Calculations on GaAlSTeSe (space group P1, triclinic) with DFT-PBEsol yield a total energy minus that of the P1 configuration in which 71% of pairs are unlike of 7.744 meV/atom.